DFT results

With r2SCAN meta-GGA, we obtain for a neutral missing Bi atom (V$_{\mathrm{Bi}}$) in Ca$_{2}$AgBiSe$_{4}$ [P2/m] (32-atom cell) (remark: doubtful: the moment doesn't fit the electron count, so bands are partly filled on this k-mesh) a net spin magnetic moment per cell of 1.569 Bohr magnetons and a largest atomic spin magnetic moment of 0.124 Bohr magnetons. With r2SCAN meta-GGA, we obtain for a C-on-N substitution (C$_{\mathrm{N}}$) (site 4 of 4) in In$_{3}$AlN$_{4}$ [Pc] (1 in 16) a net spin magnetic moment per cell of 1 Bohr magnetons and a largest atomic spin magnetic moment of 0.404 Bohr magnetons. With PBEsol+SOC, we obtain for a Gd-on-Ta substitution (Gd$_{\mathrm{Ta}}$) (site 1 of 2) in triclinic BiTaO$_{4}$ (1 in 4) a net spin magnetic moment per cell of 6.954 Bohr magnetons, a largest atomic spin magnetic moment of 6.721 Bohr magnetons and a maximum absolute m$_{orb}$ over all atomic sites of 0.014 Bohr magnetons. With r2SCAN+rVV10, we obtain for a neutral missing C atom (V$_{\mathrm{C}}$) in CdNiC$_{2}$O$_{6}$ [R-3] (40-atom cell) (remark: doubtful: the run may have ended in a false, metastable or unconverged electronic or spin state) a net spin magnetic moment per cell of 12 Bohr magnetons and a largest atomic spin magnetic moment of 1.869 Bohr magnetons. Calculations on a neutral I vacancy (5-fold site) in vacancy-ordered double perovskite Rb2TeI6 [P4/mnc] (36-atom cell) with r2SCAN meta-GGA yield a net spin magnetic moment per cell of 1 Bohr magnetons and a largest atomic spin magnetic moment of 0.395 Bohr magnetons. With DFT (PBEsol), we obtain for Fe substituting for Ti in SrTiSi2O7 [Cmcm] (1 in 4) a net spin magnetic moment per cell of 4 Bohr magnetons and a largest atomic spin magnetic moment of 2.775 Bohr magnetons. Calculations on a Cr-on-Ca substitution (Cr$_{\mathrm{Ca}}$) in triclinic CaGe$_{2}$O$_{5}$ (1 in 4) with DFT-LDA yield a net spin magnetic moment per cell of 4 Bohr magnetons and a largest atomic spin magnetic moment of 3.638 Bohr magnetons. Calculations on a P-on-O substitution (P$_{\mathrm{O}}$) in LiNbO3-type ZnGeO$_{3}$ [R3c] (1 in 24) with r2SCAN meta-GGA yield a net spin magnetic moment per cell of 1 Bohr magnetons and a largest atomic spin magnetic moment of 0.376 Bohr magnetons. Calculations on a neutral As vacancy (site 1 of 2) in Ga3NPAs [P3m1] (36-atom cell) with DFT (PBEsol) (remark: doubtful: the moment doesn't fit the electron count, so bands are partly filled on this k-mesh) yield a net spin magnetic moment per cell of 0.875 Bohr magnetons and a largest atomic spin magnetic moment of 0.146 Bohr magnetons. Calculations on a Fe-on-Zn substitution (Fe$_{\mathrm{Zn}}$) (site 1 of 3) in CdZn$_{5}$Se$_{6}$ [C222] (1 in 10) with DFT (PBEsol) (remark: doubtful: it relaxed to a cell whose proportions differ from the given one's by over 8%) yield a net spin magnetic moment per cell of 4 Bohr magnetons and a largest atomic spin magnetic moment of 3.198 Bohr magnetons. With r2SCAN meta-GGA, we obtain for a Ge-on-Sb substitution (Ge$_{\mathrm{Sb}}$) in Cs$_{2}$K$_{2}$ZnSb$_{2}$ [R-3m] (1 in 8) a net spin magnetic moment per cell of 1 Bohr magnetons and a largest atomic spin magnetic moment of 0.222 Bohr magnetons. Calculations on a Ti-on-Bi substitution (Ti$_{\mathrm{Bi}}$) in eulytite-type Bi$_{4}$Ge$_{3}$O$_{12}$ (1 in 8) with r2SCAN meta-GGA yield a net spin magnetic moment per cell of 1 Bohr magnetons and a largest atomic spin magnetic moment of 0.694 Bohr magnetons. Calculations on a neutral Al interstitial in BaAl2S4 [P4/nbm] (28-atom cell) with DFT (PBEsol) yield a net spin magnetic moment per cell of 1 Bohr magnetons. Calculations on a neutral vacant W site in W2FeLiO8 [C2/c, no. 15] (48-site supercell) with r2SCAN+rVV10 (remark: not the ground state) yield a net spin magnetic moment per cell of 14 Bohr magnetons and a largest atomic spin magnetic moment of 3.173 Bohr magnetons. Calculations on a Zn-on-Al substitution (Zn$_{\mathrm{Al}}$) in Rh2O3(II)-type Al$_{2}$O$_{3}$ (1 in 16) with AM05 yield a net spin magnetic moment per cell of 1 Bohr magnetons and a largest atomic spin magnetic moment of 0.174 Bohr magnetons. Calculations on a neutral Li vacancy (site 3 of 5) in Li8TeSe3O16 [P2] (28-atom cell) with DFT (PBEsol) yield a net spin magnetic moment per cell of 1 Bohr magnetons. With r2SCAN meta-GGA, we obtain for a neutral missing Sc atom (V$_{\mathrm{Sc}}$) in ScGa$_{2}$AlN$_{4}$ [P-4m2] (32-atom cell) a net spin magnetic moment per cell of 0.999 Bohr magnetons and a largest atomic spin magnetic moment of 0.191 Bohr magnetons. With r2SCAN meta-GGA, we obtain for Ni substituting for Ca in K2NiF4-type Ca2SiO4 [I4/mmm] (25% Ni) a net spin magnetic moment per cell of 2 Bohr magnetons and a largest atomic spin magnetic moment of 1.601 Bohr magnetons. With WC, we obtain for a neutral missing Si atom (V$_{\mathrm{Si}}$) in SnGeSi$_{2}$O$_{8}$ [P-4] (48-atom cell) a net spin magnetic moment per cell of 4 Bohr magnetons and a largest atomic spin magnetic moment of 0.937 Bohr magnetons. Calculations on a neutral missing H atom (V$_{\mathrm{H}}$) (next to 1 S) in Cs$_{2}$H$_{2}$SSe [P1] (36-atom cell) with PBEsol+D3(BJ) yield a net spin magnetic moment per cell of 1 Bohr magnetons. With vdW-DF2, we obtain for a Rh-on-Ir substitution (Rh$_{\mathrm{Ir}}$) in Rb$_{3}$IrO$_{4}$ [I4/mmm] (1 in 4) a net spin magnetic moment per cell of 8 Bohr magnetons and a largest atomic spin magnetic moment of 1.058 Bohr magnetons. With DFT (PBEsol), we obtain for La substituting for Ba in Ba3NiO4 [R-3c] (1 in 12) a net spin magnetic moment per cell of 7 Bohr magnetons and a largest atomic spin magnetic moment of 1.213 Bohr magnetons. Calculations on a B-on-O substitution (B$_{\mathrm{O}}$) in cubic MgO$_{2}$ (1 in 32) with SOGGA yield a net spin magnetic moment per cell of 1 Bohr magnetons and a largest atomic spin magnetic moment of 0.115 Bohr magnetons. With r2SCAN+D3(BJ)-ATM, we obtain for a P-on-S substitution (P$_{\mathrm{S}}$) (site 3 of 3) in CdS [R3m] (1 in 12) (remark: doubtful: the moment doesn't fit the electron count, so bands are partly filled on this k-mesh) a net spin magnetic moment per cell of 0.818 Bohr magnetons and a largest atomic spin magnetic moment of 0.303 Bohr magnetons.